DFT results

HSE06 hybrid DFT predicts that Au4Hf2Pd3 (C2/m) ([010] axis strained uniaxially by +0.8%) has a density of states within about 0.2 eV of the Fermi energy of 0.245 states/eV per atom, an E(ε) − E(0) of 0.416 meV per atom and a uniaxial stress (+ tensile, − compressive) of 0.827 GPa.
GGA-PBEsol gives Cu3Ti4W (P4/mmm) ((100)-plane biaxial strain: -1.5%) a density of states within about 0.2 eV of the Fermi energy of 1.043 states/eV per atom, a spin polarization ratio near the Fermi energy of -0.32 %, a largest atomic spin magnetic moment of 0.467 μB, an E(ε) − E(0) of 3.409 meV per atom and an average in-plane normal stress (+ tensile, − compressive) of -2.148 GPa.
MS2 predicts that Ba2CaTaO6 (C2/m) has a density of states within about 0.2 eV of the Fermi energy of 0.915 states/eV per atom.
PBEsol+SOC predicts that CuPd8 (I4/mmm) has a density of states within about 0.2 eV of the Fermi energy of 1.652 states/eV per atom.